Computed values

We ran DFT (LDA) on the neutral Br vacancy (site 3 of 3) in Br$_5$Li$_3$Tl$_2$ (C2/m, No. 12) (30-atom cell, from the pure elements) (remark: doubtful: it includes the strain energy of another functional's geometry) and found that its defect formation enthalpy ΔH$_f$ is 3.6 eV.
We ran SevenNet-0 (machine-learned potential) on the neutral Bi vacancy in AlBiMg$_2$O$_6$ (R3, No. 146) (40-atom cell, from the pure elements) and found that its defect formation enthalpy ΔH$_f$ is 7.8 eV.
We ran SOGGA on the neutral W vacancy (site 1 of 2) in MoP$_3$TaW (Pmm2, No. 25) (48-atom cell, from the pure elements) (remark: doubtful: it includes the strain energy of another functional's geometry) and found that its defect formation enthalpy ΔH$_f$ is 1.9 eV.
We ran DFT-PBEsol on neutral interstitial N in Hf$_2$InN (R3m, No. 160) (28-atom cell, from the pure elements) and found that its defect formation enthalpy ΔH$_f$ is 0.1 eV.
We ran DFT-PBEsol on the neutral Li vacancy in Ca$_2$LiO$_6$Ru (P2$_1$/c, No. 14) (40-atom cell, from the pure elements) and found that its defect formation enthalpy ΔH$_f$ is 4.4 eV.
We ran mBEEF on a neutral Sb-on-In antisite defect in Al$_3$InP$_2$Sb$_2$ (Cmm2, No. 35) (32-atom cell, from the pure elements) (remark: doubtful: it includes the strain energy of another functional's geometry) and found that its defect formation enthalpy ΔH$_f$ is 1.6 eV.
We ran WC on the neutral Sr vacancy in AuIn$_6$Sr$_2$ (P$\bar{3}$, No. 147) (27-atom cell, from the pure elements) (remark: doubtful: it includes the strain energy of another functional's geometry) and found that its defect formation enthalpy ΔH$_f$ is 2.6 eV.
We ran DFT-HSE06 on the neutral P vacancy (next to 1 Al and 3 In) in Al$_3$As$_5$In$_5$P$_3$ (Pm, No. 6) (32-atom cell, from the pure elements) (remark: doubtful: it includes the strain energy of another functional's geometry) and found that its defect formation enthalpy ΔH$_f$ is 2.8 eV.
We ran TM on neutral interstitial Li in MgO$_8$Zn$_7$ (C2, No. 5) (32-atom cell, from the pure elements) (remark: doubtful: it includes the strain energy of another functional's geometry) and found that its defect formation enthalpy ΔH$_f$ is -0.5 eV.
When neutral interstitial Au in AuPd$_6$Sn$_{12}$ (R$\bar{3}$, No. 148) (38-atom cell, from the pure elements) is calculated with r2SCAN+rVV10 (remark: doubtful: it includes the strain energy of another functional's geometry), the defect formation enthalpy ΔH$_f$ is -1.5 eV.
We ran GAM on a neutral Ge-on-Mg antisite defect in Ge$_2$In$_3$Mg$_3$Ni (P31m, No. 157) (27-atom cell, from the pure elements) (remark: doubtful: it includes the strain energy of another functional's geometry) and found that its defect formation enthalpy ΔH$_f$ is 0.3 eV.
We ran DFT-r2SCAN on a neutral H interstitial in SrGa6 (P4/mmm) (28-atom cell, Sr-rich) and found that its defect formation enthalpy ΔH$_f$ is 1.7 eV.
We ran SevenNet-0 (machine-learned potential) on the neutral S vacancy (site 1 of 7) in MoNb$_3$S$_7$Se (R3m, No. 160) (36-atom cell, from the pure elements) (remark: doubtful: it includes the strain energy of another functional's geometry) and found that its defect formation enthalpy ΔH$_f$ is 2.6 eV.
We ran r2SCAN+rVV10 on neutral interstitial Mg in Cd$_2$MgTe$_7$Zn$_4$ (R3m, No. 160) (42-atom cell, from the pure elements) (remark: doubtful: it includes the strain energy of another functional's geometry) and found that its defect formation enthalpy ΔH$_f$ is 1.0 eV.
When the neutral Sr vacancy in Bi$_3$GePd$_4$Sr$_2$ (P$\bar{4}$m2, No. 115) (30-atom cell, from the pure elements) is calculated with PET-OMAD-S (machine-learned potential), the defect formation enthalpy ΔH$_f$ is 3.1 eV.
When a neutral In-on-Ga antisite defect (site 2 of 3) in As$_4$Ga$_3$In$_3$Sb$_2$ (Pm, No. 6) (24-atom cell, from the pure elements) is calculated with PET-OMAD-S (machine-learned potential), the defect formation enthalpy ΔH$_f$ is 0.2 eV.
When neutral interstitial H in AlOSr$_3$ (Pm$\bar{3}$m, No. 221) (40-atom cell, from the pure elements) is calculated with MACE-MPA-0 (machine-learned potential), the defect formation enthalpy ΔH$_f$ is -0.5 eV.
We ran r2SCAN+SOC on the neutral Cu vacancy (site 3 of 3) in Ba$_2$Cu$_4$GeSb$_3$ (P$\bar{4}$m2, No. 115) (30-atom cell, from the pure elements) (remark: doubtful: it includes the strain energy of another functional's geometry) and found that its defect formation enthalpy ΔH$_f$ is 0.5 eV.
When the neutral Sc vacancy in B$_6$HfSc$_2$ (P6/mmm, No. 191) (27-atom cell, from the pure elements) is calculated with PET-MAD-S 1.6 (machine-learned potential), the defect formation enthalpy ΔH$_f$ is 4.7 eV.
When the neutral Zr vacancy (next to 12 Zr) in InZr$_7$ (Fm$\bar{3}$m, No. 225) (32-atom cell, In-rich) is calculated with DFT-HSE06 (remark: doubtful: it includes the strain energy of another functional's geometry), the defect formation enthalpy ΔH$_f$ is 1.9 eV.
When a neutral Ge-on-Ir antisite defect (site 2 of 3) in FeGe$_3$Ir$_4$La$_2$ (P$\bar{4}$m2, No. 115) (30-atom cell, from the pure elements) is calculated with DFT-r2SCAN (remark: not the ground state), the defect formation enthalpy ΔH$_f$ is 1.8 eV.
We ran r2SCAN+rVV10 on a neutral Rh-on-Fe antisite defect in FeNi$_6$Rh (P4/mmm, No. 123) (32-atom cell, from the pure elements) (remark: doubtful: it includes the strain energy of another functional's geometry) and found that its defect formation enthalpy ΔH$_f$ is 0.4 eV.
We ran PET-OMat-S (machine-learned potential) on a neutral Sn vacancy in Zr5AgSn3 (P63/mcm) (36-atom cell, from the pure elements) and found that its defect formation enthalpy ΔH$_f$ is 3.5 eV.
When neutral interstitial Sb in Ag$_4$As$_3$SbSr$_2$ (P$\bar{4}$m2, No. 115) (30-atom cell, from the pure elements) is calculated with WC (remark: doubtful: it includes the strain energy of another functional's geometry), the defect formation enthalpy ΔH$_f$ is 1.7 eV.